First-principles data

Task: estimate the r2SCAN+U result for the vanadium rhenium fluoride VReF6 (space group R3).
Answer: E_f -2.56 eV atom⁻¹

Q: What does DFT-r2SCAN give for the praseodymium copper scandium oxide Pr2CuScO6 (space group P2_1/c)?
A: The E_f is -2.94 eV atom⁻¹.

Task: estimate the r2SCAN+rVV10 result for SrFe2Se4 (space group I422).
Answer: E_f -0.95 eV atom⁻¹

Task: estimate the r2SCAN+U result for Cs2CoPdF6 (space group R-3m).
Answer: E_f -2.38 eV atom⁻¹

Task: estimate the r2SCAN+U result for the titanium vanadium oxide TiVO4 (space group P2_12_12_1).
Answer: E_f -2.76 eV atom⁻¹

Task: estimate the DFT-r2SCAN result for the calcium rhodium boride CaRh2B2 (space group Fddd).
Answer: E_f -0.70 eV atom⁻¹

Q: What does DFT-r2SCAN give for the strontium rhodium carbide Sr2RhC2 (space group P-3m1)?
A: The E_f is -0.29 eV atom⁻¹.

Task: estimate the DFT-r2SCAN result for Ta2V3Os2Si (space group Pm).
Answer: E_f -0.35 eV atom⁻¹

Task: estimate the DFT-r2SCAN result for Na2LaSiO4F (space group I4/mcm).
Answer: E_f -3.11 eV atom⁻¹

Task: estimate the DFT-PBEsol result for the lithium barium telluride Li4BaTe3 (space group P4/mmm).
Answer: E_f -1.20 eV atom⁻¹

Q: What does DFT-r2SCAN give for the Nb-V-Re compound Nb2VRe (space group Fm-3m)?
A: The E_f is -0.22 eV atom⁻¹.

Q: What does DFT-r2SCAN give for protactinium tetrafluoride (space group P2_13)?
A: The E_f is -4.02 eV atom⁻¹.

Task: estimate the r2SCAN+U result for the aluminum chromium oxide Al3CrO6 (space group R-3).
Answer: E_f -3.12 eV atom⁻¹

Q: What does DFT-r2SCAN give for the copper magnesium manganese oxide CuMg2Mn3O8 (space group Cm)?
A: The E_f is -2.17 eV atom⁻¹.

Q: What does r2SCAN+U give for the cesium silver nickel fluoride Cs2AgNiF6 (space group C2/m)?
A: The E_f is -2.34 eV atom⁻¹.

Q: What does DFT-r2SCAN give for the hafnium titanium niobium germanide Hf2Ti3Nb3Ge2 (space group I-4m2)?
A: The E_f is -0.39 eV atom⁻¹.

Task: estimate the r2SCAN+rVV10 result for the cesium yttrium selenide CsYSe2 (space group P6_3/mmc).
Answer: E_f -2.05 eV atom⁻¹

When MnO2 (pyrolusite, P42/mnm) is measured, the formation enthalpy is -520.9 kJ/mol (298 K).
Q: What does DFT-PBE give for manganese dioxide (space group Pmmn)?
A: The E_f is -1.57 eV atom⁻¹.

Task: estimate the DFT-PBE result for the holmium scandium sulfide HoScS2 (space group R-3m).
Answer: E_f -1.93 eV atom⁻¹

Task: estimate the r2SCAN+rVV10 result for RhTe6Cl3 (space group R-3c).
Answer: E_f -0.45 eV atom⁻¹

Q: What does r2SCAN+rVV10 give for the cesium aluminum fluoride CsAl2F7 (space group P6/m)?
A: The E_f is -3.77 eV atom⁻¹.

Q: What does DFT-r2SCAN give for CsHgF (space group Pnma)?
A: The E_f is -1.78 eV atom⁻¹.

Q: What does r2SCAN+rVV10 give for Li2TcI6 (space group P-31m)?
A: The E_f is -0.74 eV atom⁻¹.

Task: estimate the DFT-PBE result for Sm2SiO4Te (space group P4/nbm).
Answer: E_f -2.71 eV atom⁻¹